First-principles data

With HSE06, we obtain for RhSrSi6 (P4/mmm) (remark: doubtful: it includes the strain energy of another functional's geometry) a formation energy of -0.31 eV per atom.
Calculations on CsIrSe2 (P63/mmc) with PBEsol yield an electron effective mass of 0.31 electron masses.
With HSE06, we obtain for Li4BaAs2 (R-3m) an electron effective mass of 0.41 electron masses.
Calculations on SnZnLi2S3Se (P1) with PET-MAD-S 1.6 (machine-learned potential) yield a bulk modulus of 41 GPa.